Calculated properties

m-phase HfO2(010) film between TiN(001) contacts, model's only Ti atom bonded to five N in the electrode in a stack by PBEsol on r²SCAN geometries (remark: atoms' shifts narrowly missed their lab check; one small model of the interface; the stack has a lower, rebuilt form) => initial-state Ti 2p binding-energy shift (relative to the mean line inside the electrode) -0.10 eV